Computed values

r²SCAN+rVV10 predicts that the band of the bend of OH bonded to Si (mixed with the Si-O stretch of OH bonded to Si; motion of the slab's own bonds; 5 modes per cell) at the reacting site after the step Sn-O-H* + HfCl4 → Sn-O-HfCl3* + HCl (earlier: SnCl4 binds at O-H and loses Cl as HCl, then H2O replaces the grafted group's Cl with OH, releasing HCl (three times)) on hydroxylated α-cristobalite SiO2(101) (single silanols, 4.9 OH/nm²) (cell covering 1.6 square nanometres) (remark: such values missed their lab check in r2SCAN+rVV10; the product may have lower forms) has an intensity-weighted centroid of the harmonic frequencies of 889 cm^-1.